Computed values

LAK on r²SCAN geometries run on low-density amorphous InGaZnO4 (4.75 g/cm³), Ga atom (bonded to 4 O at 1.78 to 1.93 Å), quenched structure 3, no defects (remark: such values missed their lab check; a learned potential made the glass) finished: gallium-71 quadrupolar coupling C_Q = 25.4 MHz